First-principles data

Within PBEsol, the band of the Hf-O stretch of OH bonded to Hf (mixed with the motion of the slab's own bonds; the highest in wavenumber of 3 such; one mode per cell) at the reacting site before the step Hf-O-H* + TiCl4 → Hf-O-TiCl3* + HCl (earlier: HfCl4 binds at O-H and loses Cl as HCl, then H2O replaces the grafted group's Cl with OH, releasing HCl (three times)) on α-cristobalite SiO2(101) surface with 4.9 single silanol groups per nm² (in-plane cell area of 1.6 nm²) (remark: such values missed their lab check in r2SCAN+rVV10; less sure, as it couples to atoms that were held) is found to have a harmonic vibrational wavenumber ν̃ of 700 cm⁻¹.